Within rev-vdW-DF2, the reaction C2H5* → CH3* + CH2* on Ni/Si-terminated NiSi(010) (axes b < a < c) (remark: this method missed its lab check) is found to have a forward barrier Ea,fwd, referenced to the adsorbed reactant of 2.13 eV. the reaction C2H2* → CHC* + H* on Al-terminated θ-CuAl2(001) precovered with 13.7 O per nm² (1.46 nm² cell) was studied in rev-vdW-DF2 (remark: this method missed its lab check on clean surfaces' barriers; the surface itself rearranges; the layer rearranges into a lower form than its reference; an adsorbed state may be short-lived; the layer has a lower arrangement that the search missed; counts from the reactant's rearranged layer; may include a further rebuilding of the surface), where its forward barrier Ea,fwd, referenced to the adsorbed reactant equals 2.04 eV. Within RPBE//rev-vdW-DF2, the reaction CHOH* → HCO* + H* on Mo(111) is found to have a forward barrier Ea,fwd, referenced to the adsorbed reactant of 0.44 eV. SiBr3I(ads) → SiBr3(ads) + I(ads) on hexagonal MoSi2(10-11) (Si termination) was studied in RPBE//rev-vdW-DF2 (remark: the surface itself rearranges; the reactant is unbound in this method, so this means little), where its forward barrier Ea,fwd, referenced to the adsorbed reactant equals 0.47 eV.